Simulation summary

| Compound | Space group | Case | Theory | Remark | Result |
|---|---|---|---|---|---|
| rhombohedral SnCdP2 | R3m | - | PBE | - | density of states within about 0.4 eV of the Fermi level 0.154 states/eV per atom |
| monoclinic ordered TiSi0.875Ge0.125 | P2/m | neutral vacancy on the Ti sublattice (next to 8 Si and 4 Ti), supercell of 32 atoms | PBEsol | - | density of states within about 0.4 eV of the Fermi level 0.673 states/eV per atom |
| NiAl | R-3m | neutral H interstitial, under +1.6% of biaxial strain in the (0001) plane ({111} on the underlying cubic axes), 32-atom cell | rev-vdW-DF2 | - | density of states within about 0.4 eV of the Fermi level 0.467 states/eV per atom |
| trigonal TiZrHfN3 | P3m1 | neutral Ti on the Hf site, supercell of 24 atoms | PBE | - | density of states within about 0.4 eV of the Fermi level 0.378 states/eV per atom |
| hexagonal ordered Ta0.25Nb0.75N | P-6m2 | B substitutional on N (next to 6 Nb), 1 in every 16 substituted | vdW-DF-cx | doubtful | density of states within about 0.4 eV of the Fermi level 0.233 states/eV per atom |
| tetragonal FeNi3 | I4/mmm | Mn substitutional on Fe, 1 in every 8 substituted | PBE | - | density of states within about 0.4 eV of the Fermi level 0.994 states/eV per atom; spin polarisation near the Fermi level -52.00 %; net spin moment of the cell 37.47 μB; largest spin moment on one atom 3.143 μB |
| CsAg4Se3 | P4/mmm | Br substituting for Se (4-fold site), 1 in 12 | vdW-DF-C09 | - | density of states within about 0.4 eV of the Fermi level 0.312 states/eV per atom |
| rhombohedral CoFe3 | R-3m | - | PBE | - | density of states within about 0.4 eV of the Fermi level 0.876 states/eV per atom; spin polarisation near the Fermi level -0.93 %; largest spin moment on one atom 2.327 μB |